potassium tetrafluoropalladate(II) (K₂PdF₄) (I4/mmm), (001)-oriented surface, 19.2 Å thick film by PBEsol (remark: doubtful) -> surface formation energy 0.23 J/m²
Mg₂ZnO₃ (I4/mmm), (001)-oriented surface, 12.7 Å thick film by MACE-MPA-0 (machine-learned potential) -> surface formation energy 0.71 J/m²
cadmium germanium nitride (CdGeN₂) (P3m1), (112̄0)-oriented surface, 4.9 Å thick film by PBEsol -> surface formation energy 0.93 J/m²
NaBiSeTe (R3m), (11-20) surface, 6.5 Å film by PBE -> surface formation energy 0.46 J/m²
PbCd₂S₃ (Imm2), (100)-oriented surface, 6.3 Å thick film by PET-MAD-S 1.6 (machine-learned potential) -> surface formation energy 0.33 J/m²
Al5P3N2 (R3m), (11-20) surface, 3.6 Å film by PBE -> surface formation energy 0.31 J/m²
CuZn₂As₂O₈ (P1̄), (001)-oriented surface, 18.8 Å thick film by PBE+D3(BJ) (remark: doubtful: it includes the strain energy of another functional's geometry) -> surface formation energy 0.47 J/m²
hafnium ditelluride (HfTe₂) (Fd3̄m), (001)-oriented surface, 11.3 Å thick film by PBEsol -> surface formation energy 0.47 J/m²
aluminum nitride (AlN), (101̄0)-oriented surface, 8.1 Å thick film by PBE -> surface formation energy 2.31 J/m²
tin dioxide (SnO₂) (P3₂21), (0001)-oriented surface, 6.3 Å thick film by PBE (remark: doubtful: it includes the strain energy of another functional's geometry) -> surface formation energy 0.99 J/m²
La₂GaAlO₆ (R3̄), (112̄0)-oriented surface, 5.4 Å thick film by PBE+D3(BJ) (remark: doubtful: it includes the strain energy of another functional's geometry) -> surface formation energy 1.41 J/m²
PtNiSi₂ (Pmn2₁), (100)-oriented surface, 7.0 Å thick film by PBE -> surface formation energy 1.57 J/m²
In₂Al₃P₅ (Imm2), (100)-oriented surface, 4.0 Å thick film by PBEsol -> surface formation energy 0.71 J/m²
TaWN2 (Pmn21), (100) surface, 9.2 Å film by r²SCAN (remark: doubtful: it includes the strain energy of another functional's geometry) -> surface formation energy 1.37 J/m²
calcium hydride fluoride (CaHF) (F4̄3m), (110)-oriented surface, 11.5 Å thick film by PET-MAD-S 1.6 (machine-learned potential) -> surface formation energy 0.68 J/m²
KNaH₂ (P4/mmm), (110)-oriented surface, 15.4 Å thick film by LDA -> surface formation energy 0.16 J/m²